transition-state theory on ωB97M-V//r²SCAN+rVV10 predicts that Mo(CO)6 adsorbed on a full inhibitor layer of trimethoxy(propyl)silane (bound by Si(nPr)(OMe)3 + H* → SiC5H13O2* + CH4O; 2.8 per nm²), less one molecule per cell, on amorphous SiO₂ film surface with an areal OH density of 4.1/nm² (1.45 nm² cell) (remark: not checked against measurements; one patch of a glass that a learned potential made; the slab has a lower form; with estimated vibrations) has a Arrhenius activation energy of molecular desorption (250 °C) of 0.65 eV, a log10 of the rate constant of molecular desorption in s⁻¹ (150 °C) of 8.7, a log10 of the rate constant of molecular desorption in s⁻¹ (250 °C) of 10.2 and a log10 of the rate constant of molecular desorption in s⁻¹ (350 °C) of 11.2. transition-state theory on HSE06-D3(BJ)//r²SCAN+rVV10 gives aniline adsorbed on β-Si₃N₄(0001) functionalized with Si-H (6.0 nm⁻²) and NH (6.0 nm⁻²) (1.50 nm² cell) (remark: not checked against measurements) a Arrhenius activation energy of molecular desorption (250 °C) of 0.64 eV, a log10 of the rate constant of molecular desorption in s⁻¹ (150 °C) of 9.3, a log10 of the rate constant of molecular desorption in s⁻¹ (250 °C) of 10.8, a log10 of the rate constant of molecular desorption in s⁻¹ (350 °C) of 11.7 and a log10 of the rate constant of molecular desorption in s⁻¹ (450 °C) of 12.4. transition-state theory on r²SCAN+rVV10 gives MoCl5 adsorbed on a full inhibitor layer of hexanethiol (bound by HexSH → C6H13S* + ½ H2; 6.1 per nm²), less one molecule per cell, on pristine W(110) (1.48 nm² cell) (remark: not checked against measurements; each molecule is taken to wait as the bound ion; it binds more strongly between the inhibitors; the adsorbed precursor is ionized, so this holds only at about one per cell; the reference layer relaxed to a lower form; with estimated vibrations) a Arrhenius activation energy of molecular desorption (400 °C) of 1.67 eV, a log10 of the prefactor of molecular desorption in s⁻¹ (400 °C) of 16.8, a log10 of the rate constant of molecular desorption in s⁻¹ (250 °C) of 0.8, a log10 of the rate constant of molecular desorption in s⁻¹ (400 °C) of 4.4 and a log10 of the rate constant of molecular desorption in s⁻¹ (550 °C) of 6.6. transition-state theory on r²SCAN+rVV10 gives (cyclopentadienyl)tris(dimethylamido)hafnium adsorbed on a full inhibitor layer of benzaldehyde (bound by benzaldehyde → C7H5O* + ½ H2; 2.5 per nm²) on pristine Ru(0001) (1.57 nm² cell) (remark: not checked against measurements; with estimated vibrations) a Arrhenius activation energy of molecular desorption (250 °C) of 0.90 eV, a log10 of the prefactor of molecular desorption in s⁻¹ (250 °C) of 19.1, a log10 of the rate constant of molecular desorption in s⁻¹ (150 °C) of 8.3, a log10 of the rate constant of molecular desorption in s⁻¹ (250 °C) of 10.4 and a log10 of the rate constant of molecular desorption in s⁻¹ (350 °C) of 11.8.